bare rutile TiO2(110), ordered monolayer of the phosphonic acid C6H6F9O3P (R-PO(OH)2 → RPO3H* + H*, R = 1H,1H,2H,2H-perfluorohexyl, H* on a surface anion), 2.61 molecules per nm², 1 per cell
functional: optB88-vdW on rev-vdW-DF2 geometries
remark: this kind of calculation missed its lab check; sensitive to the slab's thickness; such changes were mostly too negative
coating-induced vacuum level shift without band bending: 0.23 eV

uncoated AlN(10-10) substrate, ordered monolayer of the sulfonic acid C18H38O3S (R-SO3H → RSO3* + H*, R = octadecyl, H* on a surface anion), molecules packed at 2.59 per nm², 2 to a cell
functional: r²SCAN+rVV10 on rev-vdW-DF2 geometries
remark: this kind of calculation missed its lab check; such changes were mostly too negative
coating-induced vacuum level shift without band bending: -0.27 eV

uncoated RuAl(110) substrate, ordered monolayer of the phosphonic acid C12H27O3P (R-PO(OH)2 → RPO3H* + ½ H2, R = dodecyl), molecules packed at 3.19 per nm², 2 to a cell
functional: rev-vdW-DF2
remark: this kind of calculation missed its lab check; r2SCAN+rVV10's magnetism here may be an artefact; such changes were mostly too negative
ΔΦ: -1.40 eV